1. C1 N2 Nb2 Ti1 (No. 164): PET-OMAD-S (machine-learned potential) formation energy -1.3 eV atom⁻¹